DFT results

We ran r2SCAN+rVV10 on triclinic In2S2Te2Zn in #1 (temperature: 600 K) and found that its phonon thermal conductivity (κph) is 2.5 W m⁻¹ K⁻¹, its isotopically pure κph is 2.5 W m⁻¹ K⁻¹, its lattice contribution to the thermal conductivity with 100 nm grains is 1.6 W m⁻¹ K⁻¹, its lattice thermal diffusivity (D_lat) is 1.7 mm²/s, its CV is 1.43 MJ/(m³ K) and its heat-capacity-weighted phonon–phonon linewidth in per cent of frequency is 4.0.

When DyGaO3 in Pnma (at 600 K) is calculated with r²SCAN, the lattice thermal conductivity (κl) along [100] is 3.4 W m⁻¹ K⁻¹, the lattice thermal conductivity along [010] is 3.7 W m⁻¹ K⁻¹ and the κph ∥ c is 3.7 W m⁻¹ K⁻¹.

When tetragonal O4RhSr2 in #142 (temperature: 600 K) is calculated with r²SCAN, the lattice thermal conductivity (κl) along [100] is 1.8 W m⁻¹ K⁻¹, the lattice thermal conductivity along [010] is 1.8 W m⁻¹ K⁻¹ and the κph ∥ c is 1.6 W m⁻¹ K⁻¹.

We ran r2SCAN+rVV10 on monoclinic ordered SrTe0.25Se0.75 in #13 (temperature: 300 K) and found that its lattice thermal conductivity (κl) along [100] is 6.3 W m⁻¹ K⁻¹, its lattice thermal conductivity along [010] is 5.8 W m⁻¹ K⁻¹ and its κph ∥ c is 6.4 W m⁻¹ K⁻¹.

When orthorhombic Cs2P2S6 in #71 (temperature: 300 K) is calculated with r2SCAN+rVV10, the lattice thermal conductivity (κl) along [100] is 1.1 W m⁻¹ K⁻¹, the lattice thermal conductivity along [010] is 0.52 W m⁻¹ K⁻¹ and the κph ∥ c is 0.75 W m⁻¹ K⁻¹.

When rhombohedral B2BaO6Si in #148 (temperature: 300 K) is calculated with r²SCAN, the lattice thermal conductivity (κl) along [100] is 10 W m⁻¹ K⁻¹, the lattice thermal conductivity along [010] is 10 W m⁻¹ K⁻¹ and the κph ∥ c is 3.0 W m⁻¹ K⁻¹.

When tetragonal F4LiY in #88 (temperature: 600 K) is calculated with r²SCAN, the phonon thermal conductivity (κph) is 2.9 W m⁻¹ K⁻¹, the isotopically pure κph is 2.9 W m⁻¹ K⁻¹, the lattice contribution to the thermal conductivity with 100 nm grains is 2.5 W m⁻¹ K⁻¹, the lattice thermal diffusivity (D_lat) is 0.89 mm²/s, the CV is 3.32 MJ/(m³ K) and the heat-capacity-weighted phonon–phonon linewidth in per cent of frequency is 5.2.

We ran r²SCAN on NaLi2Sb in Fm-3m (at 300 K) and found that its phonon thermal conductivity (κph) is 3.7 W m⁻¹ K⁻¹, its isotopically pure κph is 3.8 W m⁻¹ K⁻¹, its lattice contribution to the thermal conductivity with 100 nm grains is 3.1 W m⁻¹ K⁻¹, its lattice thermal diffusivity (D_lat) is 1.9 mm²/s, its CV is 1.92 MJ/(m³ K) and its heat-capacity-weighted phonon–phonon linewidth in per cent of frequency is 2.0.

When monoclinic AmNa5O6 in #12 (temperature: 300 K) is calculated with r²SCAN, the phonon thermal conductivity (κph) is 2.6 W m⁻¹ K⁻¹, the isotopically pure κph is 2.6 W m⁻¹ K⁻¹, the lattice contribution to the thermal conductivity with 100 nm grains is 2.1 W m⁻¹ K⁻¹, the lattice thermal diffusivity (D_lat) is 0.97 mm²/s, the CV is 2.72 MJ/(m³ K) and the heat-capacity-weighted phonon–phonon linewidth in per cent of frequency is 5.0.

We ran r²SCAN on trigonal MgO6Ru2 in #162 (temperature: 300 K) and found that its phonon thermal conductivity (κph) is 4.8 W m⁻¹ K⁻¹, its isotopically pure κph is 4.9 W m⁻¹ K⁻¹, its lattice contribution to the thermal conductivity with 100 nm grains is 3.7 W m⁻¹ K⁻¹, its lattice thermal diffusivity (D_lat) is 1.7 mm²/s, its CV is 2.84 MJ/(m³ K) and its heat-capacity-weighted phonon–phonon linewidth in per cent of frequency is 2.6.

When orthorhombic BaCaMgSb2 in #36 (temperature: 300 K) is calculated with r2SCAN+rVV10, the phonon thermal conductivity (κph) is 2.2 W m⁻¹ K⁻¹, the isotopically pure κph is 2.2 W m⁻¹ K⁻¹, the lattice contribution to the thermal conductivity with 100 nm grains is 1.5 W m⁻¹ K⁻¹, the lattice thermal diffusivity (D_lat) is 1.8 mm²/s, the CV is 1.20 MJ/(m³ K) and the heat-capacity-weighted phonon–phonon linewidth in per cent of frequency is 1.4.

When scheelite-type AsNdO4 (temperature: 600 K) is calculated with r²SCAN, the lattice thermal conductivity (κl) along [100] is 4.7 W m⁻¹ K⁻¹, the lattice thermal conductivity along [010] is 4.7 W m⁻¹ K⁻¹ and the κph ∥ c is 3.5 W m⁻¹ K⁻¹.

When monoclinic InSSb in #8 (temperature: 300 K) is calculated with r2SCAN+rVV10, the phonon thermal conductivity (κph) is 4.1 W m⁻¹ K⁻¹, the isotopically pure κph is 4.1 W m⁻¹ K⁻¹, the lattice contribution to the thermal conductivity with 100 nm grains is 2.3 W m⁻¹ K⁻¹, the lattice thermal diffusivity (D_lat) is 2.9 mm²/s, the CV is 1.41 MJ/(m³ K) and the heat-capacity-weighted phonon–phonon linewidth in per cent of frequency is 1.5.

When tetragonal CrGeO6Rh in #102 (temperature: 600 K) is calculated with r2SCAN+U, the lattice thermal conductivity (κl) along [100] is 14 W m⁻¹ K⁻¹, the lattice thermal conductivity along [010] is 14 W m⁻¹ K⁻¹ and the κph ∥ c is 17 W m⁻¹ K⁻¹.

We ran r2SCAN+rVV10 on orthorhombic GePS in #52 (temperature: 300 K) and found that its lattice thermal conductivity (κl) along [100] is 10 W m⁻¹ K⁻¹, its lattice thermal conductivity along [010] is 12 W m⁻¹ K⁻¹ and its κph ∥ c is 1.3 W m⁻¹ K⁻¹.

We ran r²SCAN on orthorhombic N5Ta3 (temperature: 600 K) and found that its phonon thermal conductivity (κph) is 6.6 W m⁻¹ K⁻¹, its isotopically pure κph is 6.6 W m⁻¹ K⁻¹, its lattice contribution to the thermal conductivity with 100 nm grains is 4.5 W m⁻¹ K⁻¹, its lattice thermal diffusivity (D_lat) is 2.3 mm²/s, its CV is 2.93 MJ/(m³ K) and its heat-capacity-weighted phonon–phonon linewidth in per cent of frequency is 4.5.

We ran r²SCAN on orthorhombic LiO5PTi (temperature: 300 K) and found that its lattice thermal conductivity (κl) along [100] is 2.9 W m⁻¹ K⁻¹, its lattice thermal conductivity along [010] is 4.0 W m⁻¹ K⁻¹ and its κph ∥ c is 2.9 W m⁻¹ K⁻¹.

We ran r²SCAN on monoclinic ordered Sr0.2Ca0.8S in #12 (temperature: 600 K) and found that its lattice thermal conductivity (κl) along [100] is 4.0 W m⁻¹ K⁻¹, its lattice thermal conductivity along [010] is 5.3 W m⁻¹ K⁻¹ and its κph ∥ c is 3.9 W m⁻¹ K⁻¹.

We ran r²SCAN on NaGdMgWO6 in P21 (at 600 K) and found that its phonon thermal conductivity (κph) is 2.2 W m⁻¹ K⁻¹, its isotopically pure κph is 2.2 W m⁻¹ K⁻¹, its lattice contribution to the thermal conductivity with 100 nm grains is 1.9 W m⁻¹ K⁻¹, its lattice thermal diffusivity (D_lat) is 0.67 mm²/s, its CV is 3.32 MJ/(m³ K) and its heat-capacity-weighted phonon–phonon linewidth in per cent of frequency is 5.6.

We ran r²SCAN on monoclinic Al2CrGaS6 in #15 (temperature: 300 K) and found that its lattice thermal conductivity (κl) along [100] is 3.9 W m⁻¹ K⁻¹, its lattice thermal conductivity along [010] is 4.2 W m⁻¹ K⁻¹ and its κph ∥ c is 5.8 W m⁻¹ K⁻¹.

We ran r2SCAN+rVV10 on rhombohedral P2S6Zn2 in #148 (temperature: 300 K) and found that its phonon thermal conductivity (κph) is 1.5 W m⁻¹ K⁻¹, its isotopically pure κph is 1.5 W m⁻¹ K⁻¹, its lattice contribution to the thermal conductivity with 100 nm grains is 1.1 W m⁻¹ K⁻¹, its lattice thermal diffusivity (D_lat) is 0.80 mm²/s, its CV is 1.81 MJ/(m³ K) and its heat-capacity-weighted phonon–phonon linewidth in per cent of frequency is 6.8.

We ran r2SCAN+rVV10 on hexagonal CuLa3Se7Sn in #173 (temperature: 300 K) and found that its lattice thermal conductivity (κl) along [100] is 1.2 W m⁻¹ K⁻¹, its lattice thermal conductivity along [010] is 1.2 W m⁻¹ K⁻¹ and its κph ∥ c is 1.4 W m⁻¹ K⁻¹.

When tetragonal CuMnSe4Zn2 in #121 (temperature: 300 K) is calculated with r²SCAN (remark: metallic, and in good metals electrons carry most of the heat; the lattice part leaves out scattering by electrons, so may be too high), the lattice thermal conductivity (κl) along [100] is 9.1 W m⁻¹ K⁻¹, the lattice thermal conductivity along [010] is 9.1 W m⁻¹ K⁻¹ and the κph ∥ c is 10 W m⁻¹ K⁻¹.

When monoclinic CrF2 in #14 (temperature: 300 K) is calculated with r2SCAN+U, the lattice thermal conductivity (κl) along [100] is 4.0 W m⁻¹ K⁻¹, the lattice thermal conductivity along [010] is 4.5 W m⁻¹ K⁻¹ and the κph ∥ c is 8.9 W m⁻¹ K⁻¹.

We ran r²SCAN on InSi23 in Pm-3n (at 600 K) (remark: metallic, and in good metals electrons carry most of the heat; the lattice part leaves out scattering by electrons, so may be too high) and found that its phonon thermal conductivity (κph) is 7.2 W m⁻¹ K⁻¹, its isotopically pure κph is 7.2 W m⁻¹ K⁻¹, its lattice contribution to the thermal conductivity with 100 nm grains is 4.0 W m⁻¹ K⁻¹, its lattice thermal diffusivity (D_lat) is 4.0 mm²/s, its CV is 1.77 MJ/(m³ K) and its heat-capacity-weighted phonon–phonon linewidth in per cent of frequency is 0.86.

We ran r²SCAN on rhombohedral BiNaO6Sr3 in #167 (temperature: 300 K) and found that its lattice thermal conductivity (κl) along [100] is 3.4 W m⁻¹ K⁻¹, its lattice thermal conductivity along [010] is 3.4 W m⁻¹ K⁻¹ and its κph ∥ c is 4.0 W m⁻¹ K⁻¹.

When tetragonal Na2O3Zn2 in #96 (temperature: 300 K) is calculated with r²SCAN, the lattice thermal conductivity (κl) along [100] is 3.7 W m⁻¹ K⁻¹, the lattice thermal conductivity along [010] is 3.7 W m⁻¹ K⁻¹ and the κph ∥ c is 3.6 W m⁻¹ K⁻¹.

We ran r²SCAN on tetragonal ordered Ge0.5Si0.5O2 in #82 (temperature: 300 K) and found that its phonon thermal conductivity (κph) is 12 W m⁻¹ K⁻¹, its isotopically pure κph is 12 W m⁻¹ K⁻¹, its lattice contribution to the thermal conductivity with 100 nm grains is 8.9 W m⁻¹ K⁻¹, its lattice thermal diffusivity (D_lat) is 6.9 mm²/s, its CV is 1.74 MJ/(m³ K) and its heat-capacity-weighted phonon–phonon linewidth in per cent of frequency is 1.7.

We ran r2SCAN+rVV10 on 2H-MoSSe in #186 (temperature: 300 K) and found that its phonon thermal conductivity (κph) is 46 W m⁻¹ K⁻¹, its isotopically pure κph is 53 W m⁻¹ K⁻¹, its lattice contribution to the thermal conductivity with 100 nm grains is 19 W m⁻¹ K⁻¹, its lattice thermal diffusivity (D_lat) is 24 mm²/s, its CV is 1.89 MJ/(m³ K) and its heat-capacity-weighted phonon–phonon linewidth in per cent of frequency is 0.24.

We ran r2SCAN+rVV10 on tetragonal BeTe2Zn in #122 (temperature: 300 K) and found that its phonon thermal conductivity (κph) is 17 W m⁻¹ K⁻¹, its isotopically pure κph is 18 W m⁻¹ K⁻¹, its lattice contribution to the thermal conductivity with 100 nm grains is 6.3 W m⁻¹ K⁻¹, its lattice thermal diffusivity (D_lat) is 11 mm²/s, its CV is 1.49 MJ/(m³ K) and its heat-capacity-weighted phonon–phonon linewidth in per cent of frequency is 0.51.

We ran r2SCAN+U on LiMnO(AsO4) in P-1 (at 300 K) and found that its lattice thermal conductivity (κl) along [100] is 6.3 W m⁻¹ K⁻¹, its lattice thermal conductivity along [010] is 7.1 W m⁻¹ K⁻¹ and its κph ∥ c is 7.6 W m⁻¹ K⁻¹.

We ran r2SCAN+rVV10 on hexagonal AcBr3 in #176 (temperature: 600 K) and found that its phonon thermal conductivity (κph) is 0.87 W m⁻¹ K⁻¹, its isotopically pure κph is 0.87 W m⁻¹ K⁻¹, its lattice contribution to the thermal conductivity with 100 nm grains is 0.75 W m⁻¹ K⁻¹, its lattice thermal diffusivity (D_lat) is 0.70 mm²/s, its CV is 1.24 MJ/(m³ K) and its heat-capacity-weighted phonon–phonon linewidth in per cent of frequency is 4.2.